First-principles data

Q: What does r²SCAN give for GeIn3Sr4 in Amm2, No. 38?
A: The calculated density is 4.64 g/cc, the energy relative to competing phases is 12 meV per atom, the cohesive energy is 2.89 eV/atom and the density of states at the Fermi level is 0.10 per eV per atom.

Q: What does r²SCAN give for alpha-Hf2O(PO4)2 in C2/m?
A: The volume per atom is 13.1 Å³ per atom.